a regular C–C bond in the near-interface region of SiO2-covered 4H-SiC polar surfaces (structural model 4) (1.1 Å into the 4H-SiC from interface 1, the Si face, (0001), of 4H-SiC against SiO2, total charge +1, reaction: among the atoms of C-H-C, a step that breaks C-H and forms C-C and O-H) was studied in HSE (remark: one path at one site in one model; a more direct path may be much lower; not checked against measurements), where its forward barrier equals 1.43 eV.